Computed values

tetragonal SrTiO3 (I4/mcm), Zn on Ti's site, charge -1, spin 1/2, about C1 symmetry, nucleus: Ti with 6 O at 1.86 to 2.04 Å, 1.96 Å from the atom with the most spin by r²SCAN on HSE06 geometries (remark: this charge is never the stable one; some of the distortion may be the host's own; in a test radical the isotropic part was over 25% off the all-electron value) => ⁴⁷Ti isotropic hyperfine coupling constant 5.53 MHz, axial component of the ⁴⁷Ti hyperfine tensor, (A∥ − a$_{iso}$)/2 0.22 MHz
anatase TiO$_2$, point defect Bi$_{Ti}$, charge 0, spin 1/2, about D2d symmetry, nucleus: Ti with 6 O at 1.93 to 1.97 Å, 3.17 Å from the atom with the most spin, mean of 4 alike by PBEsol on HSE06 geometries (remark: this charge is never the stable one) => ⁴⁷Ti isotropic hyperfine coupling constant 2.05 MHz, axial component of the ⁴⁷Ti hyperfine tensor, (A∥ − a$_{iso}$)/2 0.45 MHz, ⁴⁷Ti quadrupolar coupling constant 14.9 MHz, N↑ − N↓ in the atom's Voronoi cell 0.019 electrons
MgO, point defect Ti$_{Mg}$, charge +1, spin 1/2, about D4h symmetry, nucleus: Ti with 6 O at 2.01 to 2.09 Å, part of the defect and with the most spin by HSE06 hybrid DFT (remark: transition-metal guests' couplings missed their lab check; much of the isotropic part may be the PAW potential's error; the orbital term is left out, and may be large) => ⁴⁷Ti isotropic hyperfine coupling constant 43.8 MHz